Simulation summary

With WC, we obtain for Heusler AlRu2Ta a softest optical mode frequency at q = 0 (negative if unstable) of 173.8 cm-1. With WC, we obtain for Mn2NiHgAl4 in Pmmm a net magnetization of 0.54 Bohr magnetons per atom.